| Compound | Case | Method | Result |
|---|---|---|---|
| exit-channel complex of the gas-phase TaH2(CH3)Cl2 + SiH4 → TaH3Cl2 + SiH3CH3 ligand exchange | spin singlet | ωB97X-D3(BJ) | Ta-C bond length (bond that breaks during the reaction) 4.03 Å; Mayer bond order (MBO) of the Ta–C bond cleaved during the reaction 0.00; Si-H bond length (bond that breaks during the reaction) 2.12 Å; Mayer bond order (MBO) of the Si–H bond cleaved during the reaction 0.16; r(Ta–H) for the bond made in the reaction 1.77 Å; Ta-H Mayer bond order (bond formed by the reaction) 0.76 |
| transition state of the gas-phase protolysis TaH3Cp2 + CH3C(O)OH → TaH3(CH3C(O)O)Cp + CpH | reaction path with 2S+1 = 1 | ωB97X-D3(BJ) | d(Ta–C) of the breaking bond 2.70 Å; Mayer bond order (MBO) of the Ta–C bond being broken 0.60; d(H–O) of the breaking bond 1.25 Å; Mayer bond order (MBO) of the H–O bond being broken 0.44; length of the forming Ta–O bond 2.01 Å; Mayer bond order (MBO) of the Ta–O bond being formed 0.63 |